Calculated properties

When interstitial Co in wurtzite GaN (P63mc) (charge +2, spin 3/2, about C3v symmetry, nucleus: Ga with 4 N at 1.94 to 1.98 Å, 3.82 Å from the atom with the most spin, mean of 3 alike) is calculated with DD-PBE0 on HSE06 geometries, the ⁶⁹Ga quadrupole coupling constant is 8.98 MHz and the local spin population from Voronoi analysis is 0.002 electrons.